PdCo₃ in Pmmm / MEAM (force field) / bulk modulus K 251 GPa
Ga3AlN4 in C2/m / GGA-PBE / bulk modulus K 221 GPa
AlInSe₃ in Cc / GGA-PBEsol / bulk modulus K 27 GPa
MoWGe₂Si₂ in Cmmm / GGA-PBE / bulk modulus K 188 GPa
ZnPdZr₂ in P4/mmm / PET-OMat-S (machine-learned potential) / bulk modulus K 115 GPa
SnCd₄SiO₈ in P2/m / SevenNet-l3i5 (machine-learned potential) / bulk modulus K 147 GPa
PdNiSi2 in P4mm / PET-OMat-S (machine-learned potential) / bulk modulus K 160 GPa
Al₂In₃P₄As in R3m / PET-OMat-S (machine-learned potential) / bulk modulus K 64 GPa